* ZrMn₄Al₈ (I4/mmm): r2SCAN meta-GGA volume 14.9 Å³/atom
* LaPtGe (I4₁md): r2SCAN meta-GGA formation energy -1.21 eV/atom
* BeHgSi₂As₄ (I4̄), temperature: 300: Boltzmann equation in the hybrid HSE06 mean lattice thermal conductivity at 300 K by the Boltzmann equation in HSE06 10.71 W/(m K), lattice thermal conductivity in its worst direction at 300 K by the Boltzmann equation in HSE06 9.27 W/(m K), ratio of the best direction's lattice thermal conductivity to the worst's at 300 K by the Boltzmann equation in HSE06 1.23, mean width of the phonons, as a share of their frequency, at 300 K by the Boltzmann equation in HSE06 0.66 %
* (112) Cu₂GeSeS₂ surface (Imm2): r2SCAN meta-GGA surface energy 0.47 J/m2
* KMgP (P4/nmm): PBEsol, with HSE06's band energies momentum relaxation time of holes 7 fs, hole mobility along c, where the crystal is tetragonal, trigonal or hexagonal 2 cm²/(V s), hole mobility from full matrix elements, along the best axis 17 cm²/(V s), size of the Seebeck coefficient with 10¹⁸ holes per cm³, by that model 580 μV/K, holes' density-of-states mass on HSE06's bands 2.10 mₑ, electron mobility in the basal plane, where the crystal is tetragonal, trigonal or hexagonal 230 cm²/(V s)
* TiBi2H (R3m): optB86b-vdW formation energy -0.20 eV/atom
* MgCu2 (Fd-3m): r2SCAN meta-GGA resistivity at 300 K 4.7 μΩ cm [experiment: resistivity 5.24 μΩ cm (298 K, printed as conductivity)]
* HoPt (Cmcm): DFT (PBEsol) resistivity at 300 K 13.5 μΩ cm